gas-phase ion-pair formation e⁻ + GaMe2(dmp) → GaMe(dmp)⁺ + CH3⁻ + e⁻, dmp: 3-dimethylaminopropyl | PBE0-D3(BJ)//ωB97X-D3(BJ) (remark: not checked against measurements) | thermochemical threshold energy at 0 K 7.97 eV
gas-phase NbF<sub>5</sub>⁺ production via e⁻ + NbF<sub>5</sub>(C<sub>2</sub>H<sub>4</sub>) → NbF<sub>5</sub>⁺ + C<sub>2</sub>H<sub>4</sub> + 2e⁻ | ωB97M-V//ωB97X-D3(BJ) (remark: not checked against measurements) | thermochemical threshold energy at 0 K 13.59 eV
the gas-phase dissociative ionization e⁻ + Mo(NtBu)(NH2)2 → Mo(NH2)2 + NtBu⁺ (rearranged) + 2 e⁻ | r²SCAN-D4//ωB97X-D3(BJ) (remark: not checked against measurements; a ground state's spin is unsure) | thermochemical threshold energy at 0 K 10.19 eV
the gas-phase dissociative electron attachment e⁻ + SnH2I2 → SnH2I + I⁻ | PBE0-D3(BJ)//ωB97X-D3(BJ) (remark: not checked against measurements) | thermochemical threshold energy at 0 K -0.31 eV
gas-phase negative ion formation via e⁻ + CH<sub>3</sub>CCl<sub>3</sub> → CCl<sub>3</sub>CH<sub>2</sub> + H⁻, parent molecule: 1,1,1-trichloroethane | CCSD(T)//ωB97X-D3(BJ) (remark: not checked against measurements) | thermochemical threshold energy at 0 K 3.68 eV
gas-phase negative ion formation via e⁻ + SnH<sub>2</sub>Cl<sub>2</sub> → SnHCl<sub>2</sub> + H⁻ | PBE0-D3(BJ)//ωB97X-D3(BJ) (remark: not checked against measurements) | thermochemical threshold energy at 0 K 2.32 eV
gas-phase ion-pair formation e⁻ + SeMe(NCO) → SeMe⁺ + NCO⁻ + e⁻ | ωB97M-V//ωB97X-D3(BJ) (remark: not checked against measurements) | thermochemical threshold energy at 0 K 7.92 eV
gas-phase dissociative electron attachment e⁻ + ZnCl(OEt) → ZnCl⁻ + OEt | PBE0-D3(BJ)//ωB97X-D3(BJ) (remark: not checked against measurements; a structure keeps a stray imaginary mode) | thermochemical threshold energy at 0 K 1.22 eV
gas-phase Al(O<sub>2</sub>CH)⁺ production via e⁻ + Al(O<sub>2</sub>CH)<sub>2</sub> → Al(O<sub>2</sub>CH)⁺ + O<sub>2</sub>CH + 2e⁻ | B2GP-PLYP-D3(BJ)//ωB97X-D3(BJ) (remark: not checked against measurements) | thermochemical threshold energy at 0 K 12.23 eV
the gas-phase dissociative ionization e⁻ + NiCl2(C2H4) → NiCl(C2H4) + Cl⁺ + 2 e⁻ | CCSD(T)//ωB97X-D3(BJ) (remark: not checked against measurements) | thermochemical threshold energy at 0 K 15.41 eV
gas-phase dissociative ionization e⁻ + WO2(OiPr)2 → WO2(OiPr)⁺ + OiPr + 2 e⁻ | r²SCAN-D4//ωB97X-D3(BJ) (remark: not checked against measurements) | thermochemical threshold energy at 0 K 13.12 eV
the gas-phase dissociative ionization e⁻ + TiO(OH) → Ti(OH) + O⁺ + 2 e⁻ | r²SCAN-D4//ωB97X-D3(BJ) (remark: not checked against measurements; a ground state's spin is unsure) | thermochemical threshold energy at 0 K 20.74 eV
the gas-phase dissociative electron attachment e⁻ + RuCl2(OH) → RuCl(OH) + Cl⁻ | PBE0-D3(BJ)//ωB97X-D3(BJ) (remark: not checked against measurements; a ground state's spin is unsure) | thermochemical threshold energy at 0 K -0.82 eV
gas-phase dissociative ionization e⁻ + ZnEt(OSiMe3) → Zn(OSiMe3)⁺ (rearranged) + C2H5 + 2 e⁻ | B2GP-PLYP-D3(BJ)//ωB97X-D3(BJ) (remark: not checked against measurements) | thermochemical threshold energy at 0 K 8.99 eV
ionizing electron collision that splits a free LaBr molecule to give Br + La⁺ + 2e | PBE0-D3(BJ)//ωB97X-D3(BJ) (remark: not checked against measurements; includes a large, rough spin-orbit shift; a ground state's spin is unsure; an atom's spin-orbit lowering may be too small) | thermochemical threshold energy at 0 K 9.96 eV
the gas-phase ion-pair formation e⁻ + WCl5(SMe) → WCl5⁻ + SMe⁺ + e⁻ | PBE0-D3(BJ)//ωB97X-D3(BJ) (remark: not checked against measurements) | thermochemical threshold energy at 0 K 7.27 eV
gas-phase negative ion formation via e⁻ + PtO<sub>3</sub> → PtO<sub>2</sub> + O⁻ | r²SCAN-D4//ωB97X-D3(BJ) (remark: not checked against measurements) | thermochemical threshold energy at 0 K 1.62 eV
gas-phase dissociative ionization e⁻ + BMe2(NHtBu) → BMe(NHtBu) + CH3⁺ + 2 e⁻ | ωB97M-V//ωB97X-D3(BJ) (remark: not checked against measurements) | thermochemical threshold energy at 0 K 14.12 eV
gas-phase dissociative ionization e⁻ + SeMe(vinyl) → SeMe⁺ + C2H3 + 2 e⁻ | B2GP-PLYP-D3(BJ)//ωB97X-D3(BJ) (remark: not checked against measurements) | thermochemical threshold energy at 0 K 11.91 eV
production of NH<sub>2</sub>⁻ plus MoF<sub>3</sub> by dissociative attachment of a free electron to vapor-phase MoF<sub>3</sub>(NH<sub>2</sub>) | PBE0-D3(BJ)//ωB97X-D3(BJ) (remark: not checked against measurements) | thermochemical threshold energy at 0 K 2.32 eV
RuOBr<sub>2</sub> + O⁺ + 2e⁻ channel in the electron ionization of gas-phase RuO<sub>2</sub>Br<sub>2</sub> | r²SCAN-D4//ωB97X-D3(BJ) (remark: not checked against measurements; a ground state's spin is unsure) | thermochemical threshold energy at 0 K 18.04 eV
the gas-phase dissociative ionization e⁻ + SiCpMe3 → SiMe3⁺ + Cp + 2 e⁻ | ωB97M-V//ωB97X-D3(BJ) (remark: not checked against measurements) | thermochemical threshold energy at 0 K 9.35 eV
gas-phase dissociative ionization e⁻ + SiH2Me → SiHMe + H⁺ + 2 e⁻ | ωB97M-V//ωB97X-D3(BJ) (remark: not checked against measurements) | thermochemical threshold energy at 0 K 16.20 eV
production of NH<sub>2</sub>⁻ plus HfCl by dissociative attachment of a free electron to vapor-phase HfCl(NH<sub>2</sub>) | PBE0-D3(BJ)//ωB97X-D3(BJ) (remark: not checked against measurements; the spin-orbit correction may lower a closed shell slightly too much) | thermochemical threshold energy at 0 K 3.98 eV